DFT results

crystal; symmetry; system; method; remark; result
Hg5In2Te8; I-4m2; Tl_Hg defect (site 1 of 2), sublattice concentration 1/10; DFT-PBEsol; -; "lattice parameter a 9.212 Å; unit-cell edge length c 12.40 Å; ⟨d⟩ from the doped site to its 4 NNs 2.956 Å; relative change in mean atomic volume 1.453 %"
PtPd3Ni2Si3; Amm2; -; DFT-PBEsol; without LO-TO splitting; top zone-centre optical mode 406 1/cm
AsSbSTe2; R3m; two-dimensional crystal, 1-layer; PBE+D3(BJ); -; "nearest-neighbor distance averaged over all atoms 2.827 Å; separation of the outermost nuclei along the surface normal 6.622 Å; lattice parameter a 3.998 Å"
InGa5N6(10-10) slab; P31m; slab thickness = 14.6 Å; DFT-PBEsol; -; "nearest-neighbor distance averaged over all atoms 1.929 Å; film thickness t from the outermost nuclear positions 13.40 Å; separation of the closest pair of atoms 1.831 Å"
MoPt2-type VPt2; Immm; (001) surface, 16.9 Å film; r²SCAN+rVV10; -; average DOS within approximately ±0.2 eV of the Fermi level 0.996 states/eV per atom
TaNbC2(10-10) slab; P-3m1; slab thickness = 13.5 Å; DFT-PBEsol; doubtful; average DOS within approximately ±0.2 eV of the Fermi level 0.458 states/eV per atom
HfSnS2Se2; Pm; -; PBE+D3(BJ); -; E_f -0.93 eV per atom
rock-salt TiN; Fm-3m; P substituting for N, 1 in 16; PW91; -; average DOS within approximately ±0.4 eV of the Fermi level 0.426 states/eV per atom